Computed values

[r²SCAN] MgSb4Se7 in No. 164, (10-12) surface: surface energy = 0.28 J m-2
[r²SCAN] IrCaO3 in No. 62, (010) surface: surface energy = 1.42 J m-2
[r²SCAN] AlIn2Sb3 in No. 119, (001) surface: surface energy = 0.62 J m-2
[r²SCAN] Ni2Y6Li in No. 71, (101) surface: surface energy = 1.00 J m-2
[r²SCAN+rVV10] Sc3MgAu4 in R-3m, (12-38) surface: surface energy = 1.52 J m-2
[r²SCAN] TmSc(BO3)2 in R-3, (01-12) surface: surface energy = 1.06 J m-2
[r²SCAN+D4] CdSb4Te7 in No. 164, (10-13) surface: surface energy = 0.37 J m-2
[r²SCAN] ordered CdTe0.25Se0.25S0.5 in No. 121, (110) surface: surface energy = 0.35 J m-2
[r²SCAN] Ca4Nb2O9 in P-3c1, (10-14) surface: surface energy = 1.03 J m-2
[r²SCAN] Mg2CaAs2 in No. 164, (10-12) surface: surface energy = 0.80 J m-2
[r²SCAN] LaZnGa3 in I4mm, (101) surface: surface energy = 1.12 J m-2
[r²SCAN] brownmillerite-type Al2Ca2O5, (110) surface, another cut (remark: may be polar): surface energy = 2.32 J m-2
[r²SCAN] ZrSc4N5 in No. 87, (310) surface: surface energy = 1.44 J m-2
[r²SCAN+rVV10] ordered AlSb0.5P0.5 in No. 122, (211) surface: surface energy = 1.01 J m-2
[r²SCAN+rVV10] Ag3PS4 in No. 31, (110) surface (remark: perhaps lowered by a distortion): surface energy = 0.34 J m-2
[r²SCAN] Zr2HfC2 in No. 70, (013) surface: surface energy = 1.93 J m-2
[r²SCAN] Fe11VY in No. 44, (110) surface: surface energy = 2.24 J m-2
[r²SCAN] NiDy2As2 in No. 194, (10-12) surface, no spin: surface energy = 1.33 J m-2
[r²SCAN] Ta5Mn3 in P-4m2, (221) surface: surface energy = 2.57 J m-2
[r²SCAN] CuYSi2 in No. 63, (131) surface: surface energy = 0.99 J m-2
[r²SCAN+rVV10] C15 Bi2Rb, (110) surface: surface energy = 0.39 J m-2
[r²SCAN+rVV10] AsSe2 in No. 5, (11-2) surface: surface energy = 0.37 J m-2
[r²SCAN] Sn4InAg3Ba2 in No. 115, (100) surface: surface energy = 0.64 J m-2
[r²SCAN] Cr2Nb2C3 in No. 63, (023) surface: surface energy = 2.10 J m-2
[r²SCAN] Rh2SrGe2 in No. 139, (001) surface: surface energy = 0.97 J m-2
[r²SCAN] ordered Hf0.5Zr0.5 in No. 187, (21-30) surface: surface energy = 1.93 J m-2
[r²SCAN] Co4MnNb in No. 216, (100) surface: surface energy = 2.57 J m-2
[r²SCAN] In4AgSr in No. 63, (150) surface: surface energy = 0.61 J m-2
[r²SCAN] B2 AlPd, (211) surface: surface energy = 1.54 J m-2
[r²SCAN] MnKTe2 in No. 119, (112) surface: surface energy = 0.21 J m-2
[r²SCAN] AlZn2AgSe4 in No. 121, (101) surface: surface energy = 0.45 J m-2
[r²SCAN] Cs5Bi2 in R-3m, (0001) surface: surface energy = 0.14 J m-2